Compound & Symmetry & System & Functional & Remark & Result \\
\hline
AlF adsorbed on Al-terminated γ-TiAl(110) & - & - & r2SCAN+rVV10//rev-vdW-DF2 & the same calculation in rev-vdW-DF2 missed its lab check on binding energies; the slab's lower magnetic state isn't used & adsorption free energy in the harmonic approximation at 200 °C and 10 Pa -1.47 eV; adsorption free energy in the harmonic approximation at 300 °C and 10 Pa -1.25 eV; adsorption free energy in the harmonic approximation at 400 °C and 10 Pa -1.02 eV \\
O-substituted zinc blende Ga$_{0.75}$Sc$_{0.25}$N, 6.25% on anion sites, with 2.08% of cation sites vacant to compensate & - & zero stress, one Ga$_{35}$Sc$_{12}$N$_{45}$O$_3$ special quasirandom structure (SQS) & LDA & not checked against measurements & ΔE relative to wurtzite 45.7 meV per formula unit \\
the aqueous conversion of [In(C6H4O2)(OH)(H2O)3] (octahedral, singlet, ligand bound by 2 phenolic O) to [In(C6H4O2)(OH)(H2O)2] (trigonal bipyramidal, singlet, ligand bound by 2 phenolic O) & - & balanced by liquid water; ligand, in any protonation state: catecholate & ωB97M-V/SMD//B3LYP-D4 with no outer waters & not checked against measurements & standard Gibbs energy change at 25 °C 14.6 kJ mol⁻¹ \\
He + Au system (two neutral atoms in free space) & - & lowest state found, referenced to the free atoms & scalar-relativistic ωB97M-V & not checked against measurements & potential energy of interaction with the atoms 0.8 Å apart 52.27 eV; potential energy of interaction with the atoms 0.9 Å apart 32.13 eV; potential energy of interaction with the atoms 1 Å apart 19.94 eV; potential energy of interaction with the atoms 1.1 Å apart 12.48 eV; potential energy of interaction with the atoms 1.2 Å apart 7.908 eV; potential energy of interaction with the atoms 1.3 Å apart 5.108 eV \\
product complex (PC) for the abstraction MoBr$_4$(g) + H(g) → MoBr$_3$(g) + HBr(g) & - & S = 3/2 & PBE0-D3(BJ)//ωB97X-D3(BJ) & not checked against measurements & H(298 K) − ΣH(free reactants, 298 K) -91.4 kJ mol⁻¹ \\
gaseous MoCl2(OMe)⁻ & - & anion of: dichloro(methoxo)molybdenum & ωB97M-V//ωB97X-D3(BJ) & - & spin degeneracy of the electronic ground state 5 \\
bare monoclinic HfO2(001) & - & N atom (bonded to 2 C, and to Hf of the surface) of intact adsorbed pyridine, coverage 0.95 per nm² & r2SCAN ΔSCF on r2SCAN+rVV10 geometries & not checked against measurements; the surface is metastable, as it has a lower form; a bond of the surface opens & core-level N 1s binding-energy shift (relative to N bonded to 2 C in gaseous pyridine) 1.20 eV; initial-state part of the N 1s shift (relative to N bonded to 2 C in gaseous pyridine) 2.64 eV; final-state (screening) part of the N 1s shift (relative to N bonded to 2 C in gaseous pyridine) -1.44 eV \\
bare InP (001) slab with a mixed-dimer 2×4 reconstruction & - & reaction H2O(g) → OH* + H* (dissociative adsorption; OH goes to the In atom and H to the P atom) at the two atoms of one dimer (bare In and bare P), 2.77 nm² slab cell & HSE06-D3(BJ)//r2SCAN+rVV10 & not checked against measurements & adsorption energy before reaction (negative if bound) -0.56 eV; reaction energy relative to the separated reactants -0.38 eV \\
bare Mo(110) & - & inhibitor layer of diethyl disulfide (bound by Et2S2 → 2 C2H5S*), 1.54 nm² cell, 0.7 molecules per nm² & r2SCAN+rVV10 & - & surface work function 3.71 eV \\
Hf(OEt)4 adsorbed on bare W(110) & - & coverage 0.67 per nm², intact & r2SCAN+rVV10 & - & adsorbate net charge from Bader analysis -0.48 e; ΔWF on adsorption -1.33 eV \\
ordered Hf$_{0.5}$Zr$_{0.5}$O$_2$ & Pc, no. 7 & C$_\text{O}$ defect, polar orthorhombic phase, Hf and Zr in alternate (001) planes, charge +3, spin 1/2, on the O site with 2 Hf and 2 Zr at a mean 2.19 Å, about C1 symmetry, nucleus: O with 1 C at 1.39 Å, 2 Zr at 2.19 to 2.34 Å and 1 Hf at 2.25 Å, 1.39 Å from the atom with the most spin & DD-PBE0 on HSE06 geometries & - & a$_{iso}$(¹⁷O) -9.08 MHz; uniaxial hyperfine constant b of the oxygen-17 nucleus (A∥ = a + 2b) -13.9 MHz; ¹⁷O NQCC -6.58 MHz; N↑ − N↓ in the atom's Voronoi cell 0.084 electrons \\
Ag substituting for one Co atom at a depth of 4.1 Å in Al/Co-terminated CoAl(110) & - & - & RPBE on rescaled rev-vdW-DF2 geometries & the same calculation in rev-vdW-DF2 missed its lab check on pure metals & E$_{sub}$ (Ag from Ag(s), Co to FM Co(s)) 1.96 eV \\
HN(CH$_3$)$_2$ surface species on a CoSi$_2$(111) slab with silicon termination & - & - & RPBE//rev-vdW-DF2 & the same calculation in rev-vdW-DF2 missed its lab check & chemisorption or physisorption energy (negative if bound) -0.47 eV; formation energy w.r.t. CH$_4$(g) + NH$_3$(g) + H$_2$(g) 1.72 eV \\
orthorhombic (Pca2_1) Hf$_{0.5}$Zr$_{0.5}$O$_2$(001) ferroelectric capacitor with Pt(110) electrodes at zero bias & - & 8 cation planes thick, ordered alloy, fcc Pt strained to fit the film, abrupt single-domain model, polarization counted from cubic fluorite, polarized from bottom to top, with one O moved from the film's outermost layer into the electrode at the bottom interface, one per 79 Å², neutral cell & r2SCAN+rVV10 & not checked against measurements; the electrode is strained by up to 5.7%; an electrode reconstructed; the defect is spread over several sites & excess Bader electron count due to the defect, summed over the bottom electrode's own atoms 0.22; Bader electron transfer from the defect to the top electrode atoms -0.02; Bader charge of the moved O -0.76 e; depth of the moved O past the electrode's first metal plane 1.14 Å \\
Ag in place of one Al atom 1.1 Å below the Al-terminated Al3Ta(110) surface & - & - & RPBE on rescaled rev-vdW-DF2 geometries & the same calculation in rev-vdW-DF2 missed its lab check on pure metals & ΔE$_{sub}$ (Ag from Ag(s), Al to Al(s)) 1.02 eV; segregation energy ΔE$_{seg}$ referenced to a like site 4.0 Å beneath the surface (negative values favour this site) -0.30 eV \\
gaseous HfF(NMe2)3⁻ & - & doublet, anion of: tris(dimethylamido)fluorohafnium & ωB97X-D3(BJ) & the ion is at best metastable & maximum bond angle θ(N-Hf-N) 123 degrees \\